1. silicon (Si), (Cr_i–B_Si) defect complex, charge +1, spin 2, about Cs symmetry, nucleus: Cr with 1 B at 2.23 Å and 9 Si at 2.47 to 2.82 Å, part of the defect and with the most spin: DD-PBE0 on HSE06 geometries (remark: not checked against measurements) ⁵³Cr quadrupole coupling constant -17.7 MHz
2. monoclinic gallium(III) oxide, Cr_Ga, charge +2, spin 1/2, on the Ga site with 4 O at a mean 1.84 Å, about Cs symmetry, nucleus: Cr with 4 O at 1.67 to 1.71 Å, part of the defect and with the most spin: hybrid DFT (HSE06) (remark: not checked against measurements) ⁵³Cr quadrupole coupling constant 14.8 MHz, EFG asymmetry (Vxx − Vyy)/Vzz 0.65
3. 4H-SiC (P63mc), Cr on Si's site, 4H polytype, charge +1, spin 1/2, on the hexagonal site of Si, about C1 symmetry, nucleus: Cr with 4 C at 1.89 to 1.90 Å, part of the defect and with the most spin: r2SCAN on HSE06 geometries (remark: not checked against measurements) ⁵³Cr quadrupole coupling constant -21.5 MHz
4. IGZO (InGaZnO4) (P2/m), Cr_Ga, Ga and Zn ordered in rows, charge 0, spin 3/2, about Cs symmetry, nucleus: Cr with 5 O at 1.90 to 2.04 Å, part of the defect and with the most spin: DD-PBE0 on HSE06 geometries (remark: not checked against measurements) ⁵³Cr quadrupole coupling constant -17.8 MHz
5. β-Si3N4 (P63/m), Cr on Si's site, charge +1, spin 1/2, about Cs symmetry, nucleus: Cr with 4 N at 1.77 to 1.79 Å, part of the defect and with the most spin: DD-PBE0 on HSE06 geometries (remark: not checked against measurements) ⁵³Cr quadrupole coupling constant 19.2 MHz